Computed values

1. PdPt3Ge2Si2 [Pm, #6]: DFT (PBEsol) average nearest-neighbor distance around Pd (CN = 10) 2.701 angstrom, average nearest-neighbor distance around Pt (CN = 10) 2.702 angstrom
2. CoPd2Ni5Si8 [Pm, #6]: r2SCAN meta-GGA average nearest-neighbor distance around Pd (CN = 10) 2.583 angstrom
3. Pd4GeSi3 [Pm, #6]: DFT (PBE) average nearest-neighbor distance around Pd (CN = 10) 2.704 angstrom
4. Ir4Pd4Ge3Si5 [Pm, #6]: DFT (PBEsol) average nearest-neighbor distance around Pd (CN = 10) 2.680 angstrom
5. Pd8GeSi7 [Pm]: DFT (PBEsol) average nearest-neighbor distance around Pd (CN = 10) 2.664 angstrom
6. PdPt7Ge4Si4 [Cm, #8]: DFT-LDA average nearest-neighbor distance around Pd (CN = 10) 2.668 angstrom, average nearest-neighbor distance around Pt (CN = 10) 2.685 angstrom
7. PtIr2PdGe2Si2 [Pm, #6]: DFT (PBEsol) average nearest-neighbor distance around Pd (CN = 10) 2.682 angstrom, average nearest-neighbor distance around Ir (CN = 10) 2.671 angstrom